{"compound": "hexagonal ScInO3", "space_group": "No. 194", "method": "PBE", "cell length a [angstrom]": 3.458, "c-axis lattice parameter [angstrom]": 12.69}
{"compound": "trigonal ordered Sc0.25Ga0.25Al0.5N", "space_group": "No. 156", "method": "PBEsol", "cell length a [angstrom]": 3.216, "c-axis lattice parameter [angstrom]": 10.36}